compound, method, remark, result
Pm-3n Nb3Au(100) on P-1 HfZrO4(001) [baddeleyite (001)], r²SCAN+rVV10, this method failed a lab check: work of separation, work of separation 2.72 J/m²
SiGe(110) covered by CdZnTe2(100) [zincblende (110)], r²SCAN+rVV10, -, work of separation 1.14 J/m²; shortest distance across the interface 2.36 Å; interfacial dipole -0.56 eV
Pnma CoB(210) on Cmcm TiSi2(010), r²SCAN+rVV10, -, work of separation 3.95 J/m²; shortest distance across the interface 2.15 Å; work function difference (CoB minus TiSi2) 1.71 eV
Mo2B(101) covered by NbTe2(10-1), r²SCAN+rVV10, -, work of separation 1.85 J/m²; shortest distance across the interface 2.33 Å; work function difference (NbTe2 minus Mo2B) 0.93 eV